Computed values

Formula  Space group  Case  Functional  Result
Y2Sc2Ga2O  I4/mmm  -  HSE06  volume per atom 20.4 A^3/atom
Bi3ScS6  R-3  (10-11) surface  r2SCAN  specific surface energy 0.35 J m⁻²